Simulation summary

Compound & Symmetry & Functional & Volume [Å^3/atom] \\
\hline
VSnS$_3$Se & P3m1 & LDA & 19.6 \\